Simulation summary

1. yttrium hafnium nitride YHf₃N₄ (space group C2/m): Meep, on r²SCAN wire grid polarizer contrast ratio at 248 nm 16.6 dB, WGP transmittance at 248 nm 58 %
2. PrNiZn (space group P-62m): Meep, on r²SCAN wire grid polarizer contrast ratio at 248 nm 20.9 dB, WGP transmittance at 248 nm 46 %
3. zircon-type samarium chromate(V): Meep, on r²SCAN wire grid polarizer contrast ratio at 248 nm 18.1 dB, WGP transmittance at 248 nm 56 %
4. CaFe3Si4O12 (space group C2): Meep, on r²SCAN+U with the gap of HSE06 wire grid polarizer contrast ratio at 248 nm 0.3 dB, WGP transmittance at 248 nm 98 %
5. LaZnSbO (space group P4/nmm): Meep, on r²SCAN with the gap of HSE06 wire grid polarizer contrast ratio at 248 nm 27.7 dB, WGP transmittance at 248 nm 49 %
6. KSrBi2O6 (space group I-42m): Meep, on r²SCAN wire grid polarizer contrast ratio at 248 nm 15.0 dB, WGP transmittance at 248 nm 53 %
7. Ca₂MnIr₃ intermetallic (space group R3̄m): Meep, on r²SCAN wire grid polarizer contrast ratio at 248 nm 21.2 dB, WGP transmittance at 248 nm 44 %
8. Cu₂ZnGeTe₄ (space group I4̄): Meep, on r²SCAN+rVV10 wire grid polarizer contrast ratio at 248 nm 34.8 dB, WGP transmittance at 248 nm 44 %
9. Mn₃Fe₃Ga₂ intermetallic (space group Pmmm), gap: HSE06, wavelength: 248, period: 100, width: 30, height: 150: an index that was given by hand (remark: with an index that was given by hand) wire grid polarizer contrast ratio at 248 nm 20.8 dB, WGP transmittance at 248 nm 44 %, 248 nm refractive index (RI) of the film 1.47, k_film(248 nm) 2.04
10. strontium cadmium iridium oxide Sr₃CdIrO₆ (space group R3̄c): Meep, on r²SCAN with the gap of HSE06 wire grid polarizer contrast ratio at 248 nm 7.7 dB, WGP transmittance at 248 nm 73 %
11. AuTl₂Bi intermetallic (space group Cmcm): Meep, on r²SCAN+rVV10 wire grid polarizer contrast ratio at 248 nm 17.9 dB, WGP transmittance at 248 nm 46 %
12. scandium hafnium silicide ScHf₃Si₄ (space group Pm): Meep, on r²SCAN wire grid polarizer contrast ratio at 248 nm 33.9 dB, WGP transmittance at 248 nm 45 %
13. AgAuCd2 (space group Fm-3m): Meep, on r²SCAN wire grid polarizer contrast ratio at 248 nm 8.2 dB, WGP transmittance at 248 nm 33 %
14. Mn4Co5Ga (space group P4/mmm): Meep, on r²SCAN wire grid polarizer contrast ratio at 248 nm 23.6 dB, WGP transmittance at 248 nm 49 %
15. Co3S4 (space group Fd-3m): Meep, on r²SCAN with the gap of HSE06 wire grid polarizer contrast ratio at 248 nm 38.3 dB, WGP transmittance at 248 nm 43 %
16. Fe₅Ni₂ intermetallic (space group I4/mmm): Meep, on r²SCAN wire grid polarizer contrast ratio at 248 nm 21.6 dB, WGP transmittance at 248 nm 49 %